r2SCAN meta-GGA run on Li₇ZrN₂ (P3̄m1) finished: density = 1.70 g cm⁻³, E_hull (compound itself excluded from the hull) = 81 meV atom⁻¹, atomization energy per atom = 3.21 eV atom⁻¹, total DOS at the Fermi energy = 0.26 per eV per atom
r2SCAN+D4 run on (PCl3)(BrCl) (Cm) finished: density = 2.34 g cm⁻³
r2SCAN+U run on Cs₃Co₂O₅ (P2₁) finished: density = 4.91 g cm⁻³, E_hull (compound itself excluded from the hull) = 31 meV atom⁻¹
DFT (PBE) run on Cr₃As (Pm3̄n) finished: density = 8.02 g cm⁻³, E_hull (compound itself excluded from the hull) = 36 meV atom⁻¹, atomization energy per atom = 3.90 eV atom⁻¹, total DOS at the Fermi energy = 0.81 per eV per atom
r2SCAN meta-GGA run on Ba2Pd4GaSn (Pmm2) finished: density = 7.44 g cm⁻³, E_hull (compound itself excluded from the hull) = 17 meV atom⁻¹, atomization energy per atom = 4.06 eV atom⁻¹, total DOS at the Fermi energy = 0.38 per eV per atom
rev-vdW-DF2 run on Pt3TeBr4Cl2 (Pm) finished: density = 6.61 g cm⁻³, E_hull (compound itself excluded from the hull) = 83 meV atom⁻¹
r2SCAN meta-GGA run on Nb₃V₃O₁₃ (Cm) finished: density = 4.39 g cm⁻³, atomization energy per atom = 6.41 eV atom⁻¹, total DOS at the Fermi energy = 0.17 per eV per atom
r2SCAN meta-GGA run on TlBI4 (I-4) finished: density = 5.16 g cm⁻³, E_hull (compound itself excluded from the hull) = 14 meV atom⁻¹, atomization energy per atom = 2.52 eV atom⁻¹
r2SCAN meta-GGA run on GeNb2O6 (Cc) finished: density = 5.14 g cm⁻³, E_hull (compound itself excluded from the hull) = 17 meV atom⁻¹, atomization energy per atom = 6.29 eV atom⁻¹
r2SCAN meta-GGA run on YRhIn₂ (Cmcm) finished: density = 8.08 g cm⁻³, E_hull (compound itself excluded from the hull) = -22 meV atom⁻¹, total DOS at the Fermi energy = 0.56 per eV per atom
r2SCAN+rVV10 run on LaAuOTe (P4/nmm) finished: density = 9.19 g cm⁻³, atomization energy per atom = 5.35 eV atom⁻¹
r2SCAN+U run on Na₃Sr₂Bi₅Ni₂O₁₈ (Cm) finished: density = 6.45 g cm⁻³, E_hull (compound itself excluded from the hull) = 45 meV atom⁻¹, total DOS at the Fermi energy = 0.11 per eV per atom